Calculations on orthorhombic sodium vanadium fluoride (NaVF3) (#43) with r2SCAN+rVV10 yield a highest magnetic moment on any atom of 2.25 μB, a magnetisation μ_0M of 0.00 T and an energy by which FM order is favored over the best competing order of -37 meV per magnetic atom.

With r2SCAN+U, we obtain for orthorhombic potassium copper manganese oxide (KCu2MnO6) (#63) a highest magnetic moment on any atom of 2.63 μB, a magnetisation μ_0M of 0.00 T, a magnitude of the spin polarization at the Fermi level of 100 % and an energy by which FM order is favored over the best competing order of -59 meV per magnetic atom.

With r2SCAN meta-GGA, we obtain for Cs2TlMoF6 (Fm-3m) a highest magnetic moment on any atom of 1.71 μB, a magnetisation μ_0M of 0.17 T and an energy by which FM order is favored over the best competing order of 0.0 meV per magnetic atom.

With r2SCAN+U, we obtain for monoclinic potassium vanadium oxide (KV3O5) (#4) (remark: the magnetic order is undecided) a highest magnetic moment on any atom of 1.48 μB, a magnetisation μ_0M of 0.00 T and an energy by which FM order is favored over the best competing order of -14 meV per magnetic atom.

Calculations on orthorhombic iron gold fluoride (Fe2AuF3) (#44) with r2SCAN+U yield a highest magnetic moment on any atom of 3.37 μB, a magnetisation μ_0M of 0.00 T and an energy by which FM order is favored over the best competing order of -17 meV per magnetic atom.

Calculations on orthorhombic cesium titanium bromide (CsTiBr3) (#63) with r2SCAN+rVV10 yield a highest magnetic moment on any atom of 1.45 μB, a magnetisation μ_0M of 0.00 T and an energy by which FM order is favored over the best competing order of -113 meV per magnetic atom.

Calculations on α-MoCl5 (C2/m) with r2SCAN+U+rVV10 yield a highest magnetic moment on any atom of 0.77 μB, a magnetisation μ_0M of 0.08 T and an energy by which FM order is favored over the best competing order of 2 meV per magnetic atom.

Calculations on monoclinic nickel chromium selenide (NiCr2Se4) (#12) with r2SCAN meta-GGA yield a highest magnetic moment on any atom of 2.81 μB, a magnetisation μ_0M of 0.00 T and an energy by which FM order is favored over the best competing order of -35 meV per magnetic atom.

With r2SCAN meta-GGA, we obtain for tetragonal Lu2CeSi2C (#123) a highest magnetic moment on any atom of 0.91 μB, a magnetisation μ_0M of 0.00 T, a magnitude of the spin polarization at the Fermi level of 0.0 % and an energy by which FM order is favored over the best competing order of -8 meV per magnetic atom.

Calculations on NiFe2TiO6 (Imma) with r2SCAN+U yield a highest magnetic moment on any atom of 3.97 μB, a magnetisation μ_0M of 0.05 T and an energy by which FM order is favored over the best competing order of -114 meV per magnetic atom.

With r2SCAN meta-GGA, we obtain for Ni2MnS2 (P-3m1) a highest magnetic moment on any atom of 4.15 μB, a magnetisation μ_0M of 0.52 T, a magnitude of the spin polarization at the Fermi level of 68 % and an energy by which FM order is favored over the best competing order of 34 meV per magnetic atom.

Calculations on tetragonal strontium iron osmium oxide (Sr2FeOsO6) (#123) with r2SCAN+U yield a highest magnetic moment on any atom of 3.87 μB and a magnetisation μ_0M of 0.00 T.